{"compound": "L10 NiPt", "space_group": "P4/mmm", "method": "PBEsol", "intrinsic resistivity at 300 K [μΩ-cm]": 4}
{"compound": "Ba₂TaAs₃", "space_group": "Cmcm", "method": "r2SCAN+rVV10", "maximum phonon frequency [cm^-1]": 260}